## PtAg2Cu3 (P-6m2)
EAM (force field) results
C44: 25.70 GPa
Poisson's ratio ν_H in the Hill approximation: 0.359
polycrystalline longitudinal sound velocity: 3.640 km/s
speed of sound (shear waves, polycrystal): 1.708 km/s
θ_D^el: 236.4 K

## ordered GaAs0.5Sb0.5 (P3m1)
PET-OMAD-S (machine-learned potential) results
C44: 24.84 GPa
Poisson's ratio ν_H in the Hill approximation: 0.260
Vickers hardness (empirical model): 4.472 GPa
polycrystalline longitudinal sound velocity: 4.091 km/s
speed of sound (shear waves, polycrystal): 2.329 km/s
θ_D^el: 261.6 K

## CaPt3Si (I4mm)
PET-OMat-S (machine-learned potential) results
C44: 48.77 GPa
Poisson's ratio ν_H in the Hill approximation: 0.331
polycrystalline longitudinal sound velocity: 4.131 km/s
speed of sound (shear waves, polycrystal): 2.078 km/s
θ_D^el: 264.1 K

## Nb3CN2 (I4/mmm)
PET-OMAD-S (machine-learned potential) results
C44: 113.5 GPa
Poisson's ratio ν_H in the Hill approximation: 0.278
polycrystalline longitudinal sound velocity: 7.727 km/s
speed of sound (shear waves, polycrystal): 4.288 km/s
θ_D^el: 644.3 K

## KIrSe2 (R3m)
PET-OMat-S (machine-learned potential) results
C44: 21.84 GPa
Poisson's ratio ν_H in the Hill approximation: 0.264
polycrystalline longitudinal sound velocity: 3.716 km/s
speed of sound (shear waves, polycrystal): 2.105 km/s
θ_D^el: 242.8 K

## Ga5Al2SbAs6 (R3m)
DFT-PBEsol results
C44: 34.85 GPa
Poisson's ratio ν_H in the Hill approximation: 0.257
Vickers hardness (empirical model): 5.824 GPa
polycrystalline longitudinal sound velocity: 4.900 km/s
speed of sound (shear waves, polycrystal): 2.803 km/s
θ_D^el: 323.6 K

## ordered InP0.875As0.125 (P3m1)
PET-OMat-S (machine-learned potential) results
C44: 26.00 GPa
Poisson's ratio ν_H in the Hill approximation: 0.270
Vickers hardness (empirical model): 4.582 GPa
polycrystalline longitudinal sound velocity: 4.537 km/s
speed of sound (shear waves, polycrystal): 2.546 km/s
θ_D^el: 281.8 K

## H6S2IBr (R3m)
rev-vdW-DF2 results
C44: 10.89 GPa
maximum zone-centre phonon frequency ω_max of the modelled cell: 2148 cm-1
formation energy referenced to the R3m phases of H3SBr and H3SI: 3.018 meV atom⁻¹
Poisson's ratio ν_H in the Hill approximation: 0.268

## Rh3Sb (I4/mmm)
PET-OMat-S (machine-learned potential) results
C44: 78.75 GPa
Poisson's ratio ν_H in the Hill approximation: 0.375
polycrystalline longitudinal sound velocity: 4.802 km/s
speed of sound (shear waves, polycrystal): 2.148 km/s
θ_D^el: 289.6 K

## CaAu4Sb2 (R-3m)
PET-OMAD-S (machine-learned potential) results
C44: 0.47 GPa
Poisson's ratio ν_H in the Hill approximation: 0.456

## Au2CdSiTe4 (I-42m)
DFT-PBEsol results
C44: 23.56 GPa
Poisson's ratio ν_H in the Hill approximation: 0.364
polycrystalline longitudinal sound velocity: 3.258 km/s
speed of sound (shear waves, polycrystal): 1.504 km/s
θ_D^el: 162.1 K

## MgLa2SiO6 (R-3)
DFT-PBEsol results
C44: 85.94 GPa

## Ti4GaGe (P-6m2)
PET-MAD-S 1.6 (machine-learned potential) results
C44: 56.72 GPa
Poisson's ratio ν_H in the Hill approximation: 0.285
polycrystalline longitudinal sound velocity: 5.989 km/s
speed of sound (shear waves, polycrystal): 3.282 km/s
θ_D^el: 434.1 K

## Sr3NiO4 (R-3c)
PET-OMat-S (machine-learned potential) results
C44: 42.06 GPa
maximum zone-centre phonon frequency ω_max of the modelled cell: 597.3 cm-1
Poisson's ratio ν_H in the Hill approximation: 0.281
polycrystalline longitudinal sound velocity: 5.243 km/s
speed of sound (shear waves, polycrystal): 2.894 km/s
θ_D^el: 381.1 K

## ZnAl2SnP4 (I-42m)
PET-OMAD-S (machine-learned potential) results
C44: 51.43 GPa
Poisson's ratio ν_H in the Hill approximation: 0.281
polycrystalline longitudinal sound velocity: 6.053 km/s
speed of sound (shear waves, polycrystal): 3.339 km/s
θ_D^el: 399.5 K

## In2SnS (R-3m)
DFT-HSE06 results
C44: 20.50 GPa